{"formula": "magnesium lead tin sulfide (MgPb2Sn2S5)", "sg": "R3m", "case": "Se(S) center (site 3 of 5), 1 of 15 replaced", "xc": "MN15", "computed widest gap near the Fermi level [eV]": 1.656, "computed gap between filled and empty levels [eV]": 1.656}
{"formula": "TiS", "sg": "P-6m2", "case": "Te substituting for S, 1 in 27", "xc": "DFT (r2SCAN)", "substitution energy [eV]": 3.0}